compound, space group, method, result, observed
KHSO4, P21, DFT-r2SCAN, magnetic moment 0.00 μB per atom, -
RhSb₂ (rhodium diantimonide), No. 205, DFT-r2SCAN, magnetic moment 0.00 μB per atom, -
TlSnF₃, No. 9, DFT-HSE06, calculated bandgap energy 3.69 eV, -
ScVO3, Cc, DFT-r2SCAN, cell volume per atom 10.8 A^3/atom, -
Tl₂SnS₃, No. 62, DFT-r2SCAN, −ΔE_rxn for O₂ uptake 4.05 eV per molecule; first-step O₂ uptake by mass 15.4 %, -
LiBaBiS3, Cmcm, DFT-PBE, magnetic moment 0.00 μB per atom, -
K₂Sr₂Ir₂O₉, No. 150, DFT-r2SCAN, formation energy -1.69 eV/atom, -
TiTaTc, No. 156, DFT-r2SCAN, magnetic moment 0.00 μB per atom, -
TeO2, P21/c, r2SCAN+rVV10, G-modulus 20 GPa; Young's modulus 50 GPa, "TeO2 (P41212): Young's modulus 45 GPa; TeO2 (paratellurite, P41212): shear modulus 19 GPa (298 K, isotropic average)"
Sb₂O₃ (antimony(III) oxide), No. 137, DFT-r2SCAN, ρ_calc 5.78 g/cm3; E_hull (compound itself excluded from the hull) 55 meV per atom; cohesive energy 4.07 eV/atom, "Sb2O3 (phase not stated): cohesive energy 4.0547 eV per atom (0 K); Sb2O3 (valentinite, Pccn): density 5.76 g/cm³ (298 K)"
Cs2BaTa2O7, I4/mmm, DFT-r2SCAN, ρ_calc 7.33 g/cm3; E_hull (compound itself excluded from the hull) -32 meV per atom; cohesive energy 6.21 eV/atom, -
CsLuMnSe₃, No. 63, DFT-HSE06, calculated minimum vertical gap between the valence and conduction bands 3.10 eV, -
FeGe₂AsO₈, No. 65, r2SCAN+U, cell volume per atom 9.6 A^3/atom, -
MnH₂F₄, No. 43, r2SCAN+U+rVV10, formation energy -2.21 eV/atom, -
Sr3ThAs2Te2, R-3m, r2SCAN+rVV10, cell volume per atom 32.7 A^3/atom, -
AgRhP₂S₆, No. 163, DFT-r2SCAN, calculated bandgap energy 1.10 eV, -